{"formula": "CdCu2GeTe3Se", "sg": "Cm, monoclinic", "xc": "HSE06 with spin-orbit coupling", "calculated E_gap [eV]": 0.48}